DFT results

Formula  Method  Shortest N–Cu bond length between adsorbate and surface [Å]  N–H bond length in the adsorbate [Å]  Length of the N–N bond in the adsorbed state [Å]
N2H4 adsorbed on Cu(111)  rev-vdW-DF2  2.09  1.03  1.47